Calculated properties

PBEsol on r2SCAN geometries run on one additional Mg atom in an sp²-bonded amorphous BN network, total charge 0, sample mean over the set of cells (remark: not checked against measurements; the glass is a bond-switching model; may be too low, as a lower state was found) finished: barrier to migrate 10 Å from its lowest site = 2.40 eV
r2SCAN+rVV10 run on amorphous Si-O-C network in which 9% of the atoms are C and none are H (model stoichiometry Si₄₂C₁₀O₆₄), one CH4 molecule, passing through a ring of 10 Si, 1 C and 9 O at one periodic cell's bottleneck, centred 2.34 Å from the nearest atom of the undisturbed structure, closest contact 2.04 Å between H of the gas and O of the glass (remark: not checked against measurements; the glass is a bond-switching model) finished: barrier to permeation (highest point of the easiest path through the glass, relative to the free gas) = 1.18 eV, barrier to diffusion (highest point of the easiest path through the glass, relative to the lowest site) = 1.55 eV, zero-point correction to the barrier to permeation = 0.14 eV
ωB97X-D3(BJ) run on gaseous Nb(NtBu)Cl3⁻, doublet, anion of: (tert-butylimido)trichloroniobium finished: zero-point energy = 3.531 eV
r2SCAN on HSE06 geometries run on GaN, Coᵢ defect, charge +2, spin 3/2, about C3v symmetry, nucleus: Ga with 4 N at 1.84 to 2.09 Å and 1 Co at 2.33 Å, 2.33 Å from the atom with the most spin, mean of 3 alike (remark: the isotropic part lacks core polarization; in a test radical the isotropic part was over 25% off the all-electron value) finished: isotropic ⁶⁹Ga hyperfine coupling a = -16.1 MHz, axial ⁶⁹Ga hyperfine coupling b (A∥ = a + 2b) = 0.65 MHz
optB88-vdW//rev-vdW-DF2 run on H loss from adsorbed CH₃C(CH₂)CH₃ to give CH₃C(CH₂)CH₂* and H* on β-Mo₂N(001) with Mo/N termination (remark: not checked against measurements) finished: reaction energy (each species adsorbed separately) = -0.34 eV
HSE run on monoclinic Hf₀.₂₅Zr₀.₇₅O₂ (P21/c) with uncompensated O vacancies on 6.25% of O sites, zero external stress, random alloy modelled by one Zr₂₄Hf₈O₆₀ SQS (remark: not checked against measurements) finished: shortest edge of the pseudocubic cell = 5.131 Å, middle edge of the pseudocubic cell = 5.191 Å, longest edge of the pseudocubic cell = 5.295 Å
ωB97M-V/SMD//B3LYP-D4 with no outer waters run on substitution of C₂H₃O₂⁻ for H₂O in aqueous [Au(H₂O)₄]³⁺ to form [Au(C₂H₄O₂)(OH)(H₂O)₂]²⁺, ligand, in any protonation state: acetate (remark: this method missed its lab check; the method's mean absolute error on like measurements is 8.1 log units) finished: log10 of the binding constant at 25 °C = 27.3, standard Gibbs energy of reaction at 25 °C = -156.0 kJ/mol
ωB97M-V//PBE0-D3(BJ) run on gas-phase reaction SiH3Cl + H2O → SiH2Cl(OH) + H2 finished: reaction enthalpy at 298 K = -89.8 kJ/mol, Gibbs energy of reaction at 298 K and 1 bar = -86 kJ/mol, Gibbs energy of reaction at 500 K and 1 bar = -83 kJ/mol, Gibbs energy of reaction at 700 K and 1 bar = -83 kJ/mol
r²SCAN run on polar orthorhombic ZrO₂ (space group 29) with a cation-site Ge fraction of 6.25%, biaxially strained (-3%) (001) film, one Zr₃₀Ge₂O₆₄ special quasi-random supercell, monodomain state, direction 1 the long axis and direction 3 the polar axis, with P measured from fluorite (remark: not checked against measurements) finished: piezoelectric constant e33 = -0.73 C/m², piezoelectric constant e31 = -1.32 C/m², piezoelectric constant e32 = -2.46 C/m², piezoelectric constant e15 = -0.11 C/m², piezoelectric constant e24 = 0.97 C/m²
RPBE//r2SCAN+rVV10 run on mono-F-terminated Si(100)-(2×1) (one F bonded to each dimer atom), etch step (*Si)GeF3 + F(g) → *Si• + GeF4(g) (F• breaking the last Ge-Si back bond, from the Ge side; once the site has reacted with 2 F2; Ge in place of the reacting Si atom), surface unit cell of 1.18 nm² (remark: r2SCAN+rVV10 missed its lab check on barriers; its electronic state is in doubt; no saddle was found; semilocal DFT tends to lower or remove radicals' barriers) finished: overall barrier (largest rise from any state to a later one, desorption included) = 0.00 eV
GGA-PBEsol run on Mo_5 on the (101) face of α-cristobalite SiO₂, single silanol number 4.9 OH/nm², before reaction with the surface (remark: the same calculation in r2SCAN+rVV10 missed its lab check; may include a change of the surface itself; rests on an intact structure that is metastable against reacting with the surface; the flat form isn't level) finished: energy of the heaped or upright form less the flat-lying form = -2.66 eV
r2SCAN ΔSCF on r2SCAN+rVV10 geometries run on uncovered (110) face of tungsten, surface W atom (bonded to 10 W, and to C and O of the adsorbate; 0.1 Å above the adsorbate-free surface's top heavy atom) beside intact adsorbed acetone, adsorbed at an areal density of 0.88/nm² (remark: its lab check passed, but had no case like this) finished: core-level W 4f7/2 binding energy (from the Fermi level, calibrated to one measured line) = 31.32 eV, core-level W 4f7/2 binding-energy shift (relative to the substrate's own line) = -0.07 eV, initial-state part of the W 4f7/2 shift (relative to the substrate's own line) = 0.07 eV, final-state (screening) part of the W 4f7/2 shift (relative to the substrate's own line) = -0.14 eV
BEEF-vdW on rev-vdW-DF2 geometries run on clean Ru(0001) single-crystal surface, ordered monolayer of the carboxylic acid C9H18O2 (R-COOH → RCOO* + ½ H2, R = octyl) (remark: not checked against measurements; a small difference, which magnifies errors) finished: reaction energy per added molecule (on going from 3.97 to 4.54 per nm², negative if favourable) = -1.5 eV, reaction energy per added molecule (on going from 4.54 to 5.29 per nm², negative if favourable) = -1.1 eV
RPBE ΔSCF on r2SCAN+rVV10 geometries run on TiN(100) (clean surface), surface Ti atom (bonded to 5 N, and to I of the adsorbate; 0.1 Å below the adsorbate-free surface's top heavy atom) beside intact adsorbed EtI, adsorbed at an areal density of 0.86/nm² (remark: its lab check passed, but had no case like this; its calibration, in a metal, may not carry over) finished: core-level Ti 2p3/2 binding energy (from the Fermi level, calibrated to one measured line) = 454.82 eV
r2SCAN + T-matrix and Boltzmann transport run on GaAs, Hᵢ defect, -1 charge state, 1 × 10²⁰ defects per cm³, excluding phonon scattering by free carriers (remark: this method missed its lab check on dopants that give free carriers; the defect's scattering is probably a little low) finished: lattice thermal conductivity at 300 K (with only the defect's force-constant change, as if it had no mass) = 23.7 W/(m K)
rev-vdW-DF2 run on CH₃-covered Ni-terminated δ-Ni₂Si(100), indexed with b < a < c, 1.05 nm² surface supercell finished: work function (6.7 per nm²) = 4.36 eV, mean Bader charge per adsorbate (6.7 per nm²) = -0.45 e, work function (7.6 per nm²) = 4.36 eV, mean Bader charge per adsorbate (7.6 per nm²) = -0.44 e, work function (8.6 per nm²) = 4.47 eV, mean Bader charge per adsorbate (8.6 per nm²) = -0.40 e
CCSD(T)//ωB97X-D3(BJ) run on gas-phase dissociative electron attachment e⁻ + Ti(vinyl)Cl3 → Ti(vinyl)Cl2 + Cl⁻ (remark: not checked against measurements; some of this molecule's thresholds have a large triples correction) finished: thermochemical threshold energy at 0 K = 0.60 eV
r2SCAN+rVV10 on rev-vdW-DF2 geometries run on bare Cu(111), ordered monolayer of the alkyne C20H38 (R-C≡CH → RCC* + ½ H2, R = octadecyl), 5.21 molecules per nm², 2 per cell (remark: not checked against measurements) finished: reaction energy per molecule (from the uncoated surface and the gas, negative if favourable) = -2.47 eV, work function of the uncoated surface = 4.95 eV
rev-vdW-DF2 run on bare Mo(110), ordered monolayer of the carboxylic acid C12H24O3 (R-COOH → RCOO* + ½ H2, R = 11-hydroxyundecyl), 4.77 molecules per nm², 1 per cell (remark: this kind of calculation missed its lab check; such changes were mostly too negative; a carboxylate has bent over, and binds through its carbon too) finished: change in work function on coating = -0.72 eV
HSE run on an O vacancy near the interface of amorphous HfO2 on amorphous InGa3Zn2O8, 2.0 Å into the amorphous HfO2 from interface 2, at a site bonded to 3 Hf (remark: one site in one model; not converged with the cell's size; a charge may be bound only by the small cell; a lower structure may be missing; this method missed its lab check) finished: effective correlation energy U (charge +1) = -0.08 eV
scalar-relativistic r2SCAN run on neutral Fe atom interacting with a neutral As atom in vacuum, screened-to-unscreened ratio of the internuclear potential, for the lowest state found (remark: not checked against measurements) finished: screening function (0.6 Å apart) = 0.0366, screening function (0.7 Å apart) = 0.0254, screening function (0.8 Å apart) = 0.0175, screening function (0.9 Å apart) = 0.0119, screening function (1 Å apart) = 0.00809, screening function (1.1 Å apart) = 0.00545
RPBE//r2SCAN+rVV10 run on α-AlF₃(011̄2) with one extra AlF₃ formula unit, reaction Al(PMe3)* + 3 F* → AlF3(PMe3)(g) at the added Al atom (originally bonded to 5 F), surface unit cell of 1.92 nm² (remark: not checked against measurements; a state may be metastable) finished: desorption energy of the etch product = 0.80 eV
r2SCAN+rVV10 run on non-crystalline SiOₓ of composition x = 1.75 (Si₄₀O₇₀ cell), reaction Si-Si + HF → Si-F + H-Si of one molecule with one Si-Si bond, at one 2.32 Å bond picked as typical, with the attacked Si bonded to 3 O and 1 Si, and the leaving Si to 2 O and 2 Si at angles of 106°, 106° and 117° to the bond, in the product (remark: the glass is a bond-switching model) finished: Bader charge of the attacked Si = 3.27 e, Bader charge of the leaving Si = 2.33 e, Bader charge of the molecule's F = -0.86 e, Bader charge of the transferred H = -0.68 e
GGA-PBEsol run on polar orthorhombic (Pca21) HfO2 with Ba on 3.12% of the cation sites and compensating vacancies on 1.56% of the O sites, (001) film at +1% biaxial strain, one quasi-random Hf31BaO63 cell, uniform polarization reversal with the polar and spacer layers swapping roles (remark: not checked against measurements) finished: switching barrier = 33.4 meV per formula unit, energy of the reversed state relative to the start, with the dopants left in place = 22.6 meV per formula unit, spontaneous polarization (half the charge switched along c) = 46.2 μC/cm²